According to r²SCAN, Ta4Ga2N(100) [Pbam] (thickness t = 3.6 Å) has a density of states within about 0.2 eV of the Fermi level of 1.066 states/eV per atom.

At the r²SCAN level, Bi2AsSe(10-10) [R-3m] (thickness t = 10.6 Å) shows a density of states within about 0.2 eV of the Fermi level of 0.260 states/eV per atom.

At the r²SCAN level, TiCu2(10-10) [P6/mmm] (thickness t = 14.5 Å) shows a density of states within about 0.2 eV of the Fermi level of 0.752 states/eV per atom.

According to v2-sregTM, Pd2In3 [P4/mbm] has a density of states within about 0.2 eV of the Fermi level of 0.366 states/eV per atom.